Computed values

Si(111)-(2×2) with adatoms and rest atoms, originally bare, with an adsorbed HF density of 7.8 nm⁻², reaction HF(g) → HF(surface, split or whole), 1.53 nm² surface cell | RPBE//r2SCAN+rVV10 (remark: r2SCAN+rVV10 missed its lab check on metals; a rebuilt layer, which a real surface needn't reach) | cumulative average reaction energy up to this coverage, starting from zero: -1.81 eV | mean reaction energy between 5.9 nm⁻² and this coverage: -0.44 eV
hydrogen-free a-SiOC containing 9 at.% carbon (Si42C10O64 cell), reaction Si-C + HCl → Si-Cl + H-C of one molecule with one Si-C bond, at one 1.89 Å bond picked as typical, with the attacked Si bonded to 2 O and 2 C, and the leaving C to 4 Si at angles of 84°, 103° and 112° to the bond, with the molecule beside it, before it reacts | r2SCAN+rVV10 (remark: the glass is a bond-switching model) | Bader charge on the attacked Si atom: 3.03 e | AIM charge on the departing carbon atom: -2.69 e | Bader effective charge of the Cl atom originating from the molecule: -0.41 e | QTAIM charge of the transferred H atom: 0.40 e
pristine Ta(110), surface Ta atom (bonded to 10 Ta, and to Ru of the adsorbate; level with the adsorbate-free surface's top heavy atom; one of 2 alike) beside the adsorbed product of the step RuCp2 → Ru(C5H5)* + C5H5*, θ = 0.81 nm⁻² | r2SCAN on r2SCAN+rVV10 geometries (remark: the product may have lower forms) | ground-state partial charge on Ta from Bader analysis: 0.21 e | Bader atomic charge q(Ta) in the core-hole final state, hole charge counted: -0.55 e | max–min spread in initial-state Ta 4f7/2 chemical shifts among like atoms: 0.05 eV
a-InGaO (In:Ga = 1:2), O atom (bonded to 2 Ga; 3.37 Å from the defect) at an O vacancy (charge 0; the missing O was bonded to 3 Ga; nearest metals Ga at 1.5 Å, Ga at 1.5 Å, Ga at 2.4 Å, Ga at 3.0 Å and Ga at 3.0 Å) | HSE06 on r2SCAN geometries (remark: such values missed their lab check; a learned potential made the glass) | oxygen-17 quadrupolar coupling C_Q: -7.02 MHz
amorphous Si3N4 with 4.3 NH2 and 4.3 NH per nm², etch step (*N)SiF3 + HF(g) + HF(g) → *NH + HF(g) + SiF4(g) (HF breaking the last Si-N back bond, with a second HF as the proton's relay; once the site has reacted with 2 HF; the site also has a dative bond to *NH2), at the Si that starts bonded to F at 1.61, F at 1.61, F at 1.63, N at 1.73 and N at 2.15 Å, whose 1.73 Å bond breaks, 1.16 nm² cell | RPBE//r2SCAN+rVV10 (remark: not checked against measurements; its edge-sharing tetrahedra may be unusually reactive; one patch of a glass that a learned potential made; one site of one small amorphous model; the surface is metastable, as it has a lower form) | ΣE(isolated products) − ΣE(isolated reactants): -1.09 eV
titanium monosilicide (Pnma, no. 62), vacancy-mediated migration of Rh, substituting for Ti, with an Ti vacancy partner, cell setting b < c < a, rich conditions bounded by the elemental phases or by spontaneous vacancy formation, other compounds neglected | optB86b-vdW on r2SCAN geometries (remark: the same calculation in r2SCAN missed its lab check; diffusion in real samples may be far faster) | Ti-rich activation energy for diffusion via equilibrium vacancies: 5.99 eV | Si-rich activation energy for diffusion via equilibrium vacancies: 4.44 eV
cadmium(II) telluride (F-43m, no. 216), vacant Te site at the Cd-core 30° Shockley partial dislocation, Burgers vector 1/6⟨112⟩, line along ⟨110⟩, glide plane (111), core structure: glide set, unreconstructed, one defect per 18.5 Å of line | dielectric-dependent r2SCAN hybrid on r2SCAN geometries (remark: the same calculation in r2SCAN missed its lab check in Si) | defect–dislocation binding energy at midgap EF, q = 0 at the core and q = +2 in the bulk, positive for attraction: 0.09 eV
As2Se3 in non-crystalline form, reaction As-Se + HF → As-F + H-Se of one molecule with one As-Se bond, one 2.4 Å bond taken as typical, in a 100° As–Se–As linkage with 3 Se on the attacked As and 2 As on the leaving-group Se, on reaching the transition state | r2SCAN+rVV10 (remark: a learned potential made the glass; the highest of 2 saddles) | Bader charge on the attacked As atom: 0.96 e | AIM charge on the departing selenium atom: -0.06 e | Bader effective charge of the F atom originating from the molecule: -0.70 e | QTAIM charge of the transferred H atom: -0.04 e
zirconium impurity at the CSL Σ3 (112)[1-10] symmetric tilt boundary in face-centred cubic aluminum, solute coverage of one atom per 0.78 nm² | r2SCAN (remark: this method missed its lab check; may depend on the cell's size) | minimum segregation energy over all sites, relative to a substitutional site in bulk Al (negative if bound): -0.60 eV
vacancy-compensated Tb-doped Hf0.5Zr0.5O2 (monoclinic, P21/c) with 18.8% Tb on cation sites and 4.69% vacancies on O sites, relaxed lattice parameters and positions (zero stress), one Hf13Zr13Tb6O61 SQS, no configurational averaging | r2SCAN+rVV10 | mean Born charge of terbium: 3.93 e | mean Born charge of hafnium: 5.13 e | mean Born charge of zirconium: 5.12 e | mean Born charge of oxygen: -2.57 e
amorphous Ga-Zn oxide (Ga:Zn = 1:1), Ga atom (bonded to 4 O; 3.52 Å from the defect) at an O vacancy with one H 2.5 Å away (charge -1; as H on metal; the missing O was bonded to 1 Ga and 2 Zn; the metals nearest to the vacant site are Ga at 1.6 Å, Zn at 1.7 Å, Zn at 2.2 Å, Ga at 2.9 Å and Ga at 3.3 Å) | r2SCAN (remark: not checked against measurements; a learned potential made the glass; metals trap two of the electrons; without the cell's charged background, about 0.2 eV higher per unit of positive charge; with the core hole its sign may differ) | initial-state gallium 1s core-electron binding energy minus its mean value in the film without defects: -0.31 eV | defect-induced initial-state shift in the Ga 1s binding energy of the same atom: -0.03 eV
O interstitial defect in the vicinity of the orthorhombic Hf0.5Zr0.5O2(100)/a-SiO2 interface, 3.0 Å into the orthorhombic Hf0.5Zr0.5O2 from interface 2, bonded to 1 Hf + 2 Zr at charge +1, bonded to 1 Hf + 2 Zr at charge -2 | HSE06 (remark: one site in one model; the defect moves or rebonds away from this site; its depth differs with its charge; this method missed its lab check; includes rebonding) | ΔQ (0/-2): 19.5 amu^½ Å
ZrBr3 adsorbed on Al-terminated D023-ZrAl3(110) | rev-vdW-DF2 | minimum Zr-Zr bond length between adsorbate and surface: 2.98 Å | nearest-neighbour Zr_ads–Al_surf distance: 3.03 Å | nearest-neighbour Br_ads–Al_surf distance: 2.59 Å | longest intra-adsorbate Zr-Br bond length: 2.68 Å
zinc-blende GaAs (F-43m), interstitial N, charge -1, Cs symmetry, local vibrational mode: the 2nd highest of 3 | PBEsol at r2SCAN's lattice | harmonic vibrational frequency (64-site supercell, single k-point): 605 cm-1
bare Mo(110) surface, band of the up-and-down vibration of H bonded to three Mo (mixed with the in-plane vibration of H bonded to three Mo; the higher in wavenumber of 2 such; one mode per cell) at the reacting site before the step SiH2* → SiH* + H* (earlier: SiH4 dissociates at its bond to H, then the fragment gives H to the face), cell area 1.1 nm² | PBEsol (remark: not checked against measurements) | infrared intensity per cell for polarization perpendicular to the surface: 0.2 km/mol
N vacancy close to the Si(111)/Si3N4 interface, 2.4 Å from interface 1 in a-Si3N4, coordinated by 3 Si | HSE06 (remark: one site in one model; one charge is only metastable; this method missed its lab check; includes rebonding) | defect level for the vertical transition from charge 0 to +1, measured from the silicon valence band edge: -0.14 eV | relaxation energy after the vertical transition from charge 0 to +1: 2.79 eV | ΔQ (+1/0): 5.6 amu^½ Å
amorphous oxide with a metal composition of In:Ga:Zn = 3:1:1, O atom (bonded to 3 In and 1 Ga; 2.88 Å from the defect) at an O vacancy (charge 0; the missing O was bonded to 3 In; nearest metals In at 1.7 Å, In at 1.9 Å, In at 2.0 Å, In at 3.6 Å and Zn at 3.7 Å) | r2SCAN (remark: not checked against measurements; a learned potential made the glass; with the core hole its sign may differ) | initial-state oxygen 1s core-electron binding energy minus its mean value in the film without defects: 0.38 eV | defect-induced initial-state shift in the O 1s binding energy of the same atom: 0.17 eV
gas-phase ligand exchange via proton transfer TaBr5 + HN(CH3)2 → Ta(N(CH3)2)Br4 + HBr | ωB97X-D3(BJ) | Ta–Br bond distance (reacting bond, first reactant): 2.46 Å | MBO(Ta–Br) for the reacting bond in the first reactant: 1.15 | q_Hirshfeld(Ta) in the first reactant: 0.48 e | length of the reacting H–N bond in the second reactant: 1.01 Å | Mayer's bond order for the reacting hydrogen-nitrogen bond in the second-listed reactant: 0.98
β-Ga2O3 (C2/m), Sn on Ga's site next to interstitial O, charge 0, spin 1/2, on the Ga site with 6 O at a mean 2.00 Å, about C1 symmetry, nucleus: Ga with 6 O at 1.93 to 2.10 Å, 2.77 Å from the atom with the most spin | HSE06 (remark: this charge is never the stable one) | ⁶⁹Ga quadrupolar coupling constant CQ: 15.5 MHz | EFG asymmetry parameter η: 0.55 | net spin within the atom's Voronoi cell: -0.003 electrons | s-orbital spin population in the atom's PAW sphere: -0.001 electrons | PAW-sphere p spin population of the atom: -0.002 electrons
the second transition state in the aqueous cleavage of the Si-O bond of Si(OSiH3)F2-OSiH3 (a cluster model of SiO2) by water, 6 further explicit waters, in pure water, associative path; at this point: 2 H transfers | ωB97M-V/SMD//B3LYP-D4 | Si–O(leaving group) Wiberg bond index: 0.71 | charge of the central Si in Knizia's intrinsic atomic orbital scheme: 1.96 e | net atomic charge of the leaving O from IAO population analysis: -1.02 e
α-cristobalite SiO2(101) with 4.9 single silanols per nm², reaction O-SnCl3* + H2O → O-SnCl2(OH)* + HCl (co-reactant's ligand exchange; following O-H* + SnCl4 → O-SnCl3* + HCl; the grafted Sn is bonded to one O of the surface), 1.63 nm² cell | HSE06-D3(BJ)//r2SCAN+rVV10 with a CCSD(T) cluster correction (remark: r2SCAN+rVV10 missed its lab check on barriers) | activation energy from the adsorbed state: 1.05 eV | transition-state energy relative to the separated reactants: 0.05 eV | Ea,rev (from adsorbed products): 0.15 eV | overall barrier height including desorption, max(Ej − Ei) over all states i and later states j: 1.31 eV
Cu replacing Ir at the coincidence interface of IrAl(110) with O-terminated α-quartz SiO2(0001), 1 solute per 1.27 nm², 10:6 surface unit cell match, twist angle 0°, SiO2 strain 1.4% and -0.6% | PBEsol (remark: not checked against measurements; an idealized interface, with no sites tried inside the SiO2; the partner has distorted) | E_seg at the most stable segregation site, relative to a substitutional site in bulk IrAl (negative if bound): -1.98 eV
V_O carrying 2 extra F atoms near the Al2O3/In0.5Ga0.5As(110) heterointerface, 0.3 Å deep in amorphous Al2O3, taking interface 1, its contact with the top (110) face of In0.5Ga0.5As, as the origin | HISS (remark: one site in one model; includes a wider rearrangement of the stack; not checked against measurements) | passivation energy referenced to molecular F2 (negative = exothermic, EF at mid-gap of In0.5Ga0.5As): -8.39 eV | passivation reaction energy (negative if exothermic) from 2 HF, releasing H2 (Fermi level at mid-gap of In0.5Ga0.5As): -2.31 eV
zinc blende AlN with Ca on 25% of the cation sites and Sn on 25% of the cation sites, stress-free, one quasi-random Al24Ca12Sn12N48 cell | HSE06 on r2SCAN+rVV10 geometries (remark: not checked against measurements) | VBO vs. wurtzite phase, anion-site alignment: -0.05 eV | E_CBM − E_CBM(wurtzite), aligned at the anions: 0.01 eV